compound & symmetry & functional & total magnetic moment per atom [μ_B/atom] \\
\hline
MgTa2N4 & Cmcm & HSE06 hybrid DFT & 0.00 \\
FeCoB3 & Cmcm & r2SCAN meta-GGA & 0.58 \\
Pt$_4$Si & P4/nmm & r²SCAN+rVV10 & 0.00 \\
Cu$_2$CdSnSeS$_3$ & Cm & HSE06 hybrid DFT & 0.00 \\
kesterite Cu$_2$BeSnSe$_4$ & - & r2SCAN meta-GGA & 0.00 \\
Mg1 Mn3 Ni1 O8 & R$\bar{3}$m, No. 166 & r²SCAN+U & 0.54 \\
Ti$_3$O$_4$ & I4/mmm & r2SCAN meta-GGA & 0.00 \\
NiOsO4 & Cmmm & r2SCAN meta-GGA & 0.16 \\